DFT results

formula  case  functional  remark  electron affinity [eV]
ordered GaTe<sub>0.5</sub>Se<sub>0.5</sub>  two-dimensional (2D) nanosheet, two stacked monolayers, same orientation, tellurium over hollow sites  r2SCAN+D3(BJ)  doubtful  4.33
MoSe2  sheet, two layers, parallel, Se over Se  PBE+D3(BJ)  -  3.87
Sb<sub>2</sub>SnTe<sub>4</sub>  two-dimensional (2D) nanosheet, 180°-twisted bilayer, Te-on-Sb stacking  HSE06@PBE  doubtful  4.14
Bi<sub>2</sub>Se<sub>2</sub>Te  two-dimensional (2D) nanosheet, bilayer, parallel stacking, Se over Te  r2SCAN+D3(BJ)  -  4.73
GaTe  two-dimensional (2D) nanosheet, 180°-twisted bilayer, Te-on-Ga stacking  HSEsol  -  3.95
BiSbSnTe<sub>4</sub>  two-dimensional (2D) nanosheet  PW91  -  4.09
SeTeW  two-dimensional (2D) nanosheet, two stacked monolayers, same orientation, selenium over hollow sites  RPBE  doubtful  3.01
InGaTe2  sheet, two layers, parallel, Te over a hollow  PBEsol+D3(BJ)  doubtful  3.85
ordered GaSe<sub>0.5</sub>S<sub>0.5</sub>  two-dimensional (2D) nanosheet, bilayer, parallel stacking, S over Ga  PBE+D3(BJ)  doubtful  3.74
GaS  sheet, two layers, parallel, S over Ga  revPBE+D3(BJ)  -  3.61
InSbSeTe2  sheet, two layers, turned 180°, Te over Se  LDA  doubtful  5.44
MoSSe  two-dimensional (2D) nanosheet, bilayer, parallel stacking, S over Mo  PBE+D3(BJ)  doubtful  3.60